## CuB4O7 in Cmcm, Al substituting for B (site 2 of 2), 1 in 16
DD-RSH-CAM results
remark: doubtful
theoretical largest gap near E$_F$: 8.894 eV

## BiAs$_2$S$_4$ in P1, substitutional germanium on the arsenic site (site 4 of 4), 1-in-8 replacement
MS-PBEl results
theoretical largest gap near E$_F$: 0.775 eV
theoretical occupied-unoccupied gap: 0.000 eV

## V$_5$O$_{12}$ in P1
PBEsol+DMFT results
maximum long-time d-shell magnetic moment in the paramagnetic phase: 0.910 Bohr magnetons
largest equal-time local magnetic moment of any d shell: 1.611 Bohr magnetons

## NiGa$_2$Al in Cmcm
PET-OMat-S (machine-learned potential) results
remark: without LO-TO splitting
highest optical phonon frequency at Γ: 284 cm-1

## Mg$_4$Pt$_5$Al in P4/mmm, (110) face, 8.3 Å slab
r2SCAN+SOC results
workfunction: 4.25 eV

## CdS in R3m, (11-20) surface, 8.2 Å film
r2SCAN+D3(BJ)-ATM results
E$_{vac}$ − E$_{VBM}$: 6.32 eV
experimental value: CdS (P63mc): ionisation energy 7.21 eV

## CoCu$_2$Al in R3m, (11$\bar{2}$0) face, 6.5 Å slab
HSE06 hybrid DFT results
electronic density of states near the Fermi level (within about 0.2 eV): 0.226 states/eV per atom
DOS spin polarization near E$_F$: -9.13 %
largest on-site spin moment: 1.981 Bohr magnetons

## Ta$_3$CrAl$_2$C$_2$ in P3m1, neutral antisite tantalum on the chromium sublattice, relative to the pure elements, supercell of 32 atoms
BEEF-vdW results
remark: doubtful: it includes the strain energy of another functional's geometry
formation enthalpy: -0.52 eV

## CsRhSe$_2$ in P$\bar{3}$m1, (11$\bar{2}$0) face, 5.8 Å slab
vdW-DF2 results
workfunction: 3.55 eV

## ordered In$_{0.5}$GaAl$_{0.5}$O$_3$ in R$\bar{3}$, (11$\bar{2}$0) face, 7.8 Å slab
DFT-LDA results
theoretical minimum direct band gap: 2.116 eV

## Ca$_2$PtAs$_2$, thin (001)-oriented layer, slab thickness of about 10 Å, indexed in the ordered cell, As atoms nearest the surface replaced with Bi
DFT-LDA results
electronic density of states near the Fermi level (within about 0.2 eV): 0.480 states/eV per atom

## Np2Pt2In in P4/mbm
r2SCAN meta-GGA results
net spin moment: 1.49 μB per atom